Simulation summary

According to SOGGA, the (110) facet of Al3CuRu2 in P4/mmm (8.6 Å slab) (remark: doubtful: it includes the strain energy of another functional's geometry) has an E_surf of 2.3 J m⁻².
According to HISS, the (11-20) facet of InSSc2 in R-3m (3.5 Å slab) (remark: doubtful: it includes the strain energy of another functional's geometry) has an E_surf of 1.2 J m⁻².